compound & space group & functional & remark & excess enthalpy over a mechanical mixture of P4/mmm HfZr$_2$Ru$_3$ and P4/mmm HfZr$_2$Ni$_3$ [meV per atom] \\
\hline
HfZr2NiRu2 & I4mm & GGA-PBEsol & doubtful: the cell and its end members may not have kept one structure & 28.60 \\